O interstitial near the amorphous Al2O3/amorphous InGaZn4O7 interface, 5.4 Å into the amorphous Al2O3 from interface 2, bonded to 1 O at charge +2, bonded to 4 Al at charge -2 | TASK (remark: one site in one model; shallow levels aren't counted; the defect moves or rebonds away from this site; its depth differs with its charge) | stable charge with the Fermi level at the VBM of amorphous InGaZn4O7: 2 e | stable charge with the Fermi level at the CBM of amorphous InGaZn4O7: -2 e